First-principles data

crystal; space group; method; result
NaScTe2; R-3m; r²SCAN+rVV10; ΔH_f -1.4 eV atom⁻¹
ThGaSi; Imma; r2SCAN meta-GGA; incompressibility 104 GPa
LaBiRuO5; C2/m; r²SCAN+rVV10; "crystallographic density D_x 7.90 g/cm^3; formation energy with respect to competing phases 28 meV/atom; cohesive energy 5.53 eV atom⁻¹"
C14 Laves phase NbFe2; P63/mmc; r²SCAN+rVV10; "crystallographic density D_x 8.34 g/cm^3; formation energy with respect to competing phases 1 meV/atom; cohesive energy 5.57 eV atom⁻¹; DOS at the Fermi level 0.90 per eV per atom"